Calculated properties

With DFT (PBEsol), we obtain for SrVSbO6 (Cm) a frequency of the highest optical mode at Γ in the computed cell of 889.0 cm-1. Calculations on MoS$_8$Ta$_2$W (Pmm2) with HSEsol yield a calculated band-gap energy of 0.00 eV.